Calculated properties

MnAu3, (100)-oriented slab, about 8 Å thick, with Ag for the outermost Au / HSE12s / net magnetic moment μ: 1.2 μ_B/atom